## Bi2Sb4Se6Te3 [C2/m]
PET-OMat-S+D3(BJ) (machine-learned potential) results
bulk modulus K: 35 GPa

## Ga4AlP5 [Imm2]
PBE results
bulk modulus K: 78 GPa

## InAl3AsPSb2 [Pmm2]
PET-MAD-S 1.6 (machine-learned potential) results
bulk modulus K: 58 GPa

## Fe2CoNiB2 [Fmm2]
PET-OMat-S (machine-learned potential) results
bulk modulus K: 228 GPa

## Pb2Si3Ge [P-6m2]
PET-OMat-S (machine-learned potential) results
bulk modulus K: 47 GPa

## Al6AsP2Sb3 [P31m]
MACE-MPA-0 (machine-learned potential) results
bulk modulus K: 68 GPa

## Mn3Fe [Pm-3m]
LDA results
bulk modulus K: 338 GPa

## NiAgIn3 [P3m1]
MACE-MPA-0 (machine-learned potential) results
bulk modulus K: 71 GPa